Calculated properties

Formula & System & Theory & Remark & Result \\
\hline
interstitial H in amorphous In-Ga-O with an In/Ga atomic ratio of 1/2 & - & HSE06 + transition-state theory with r²SCAN prefactors & a learned potential made the glass; the activation energy is too high, to judge by measurements & standard deviation over samples of the activation energy of the defect's diffusivity (charge +1, 100 to 400 °C) 0.18 eV \\
bare m-HfO2(-111) surface & intact adsorbed HfCl4, at a coverage of 0.76/nm² & r²SCAN on r²SCAN+rVV10 geometries & partly dissociated, with a bond stretched by over 18% & shift of the vacuum level by the adsorbate (relative to the adsorbate-free surface) 0.83 eV \\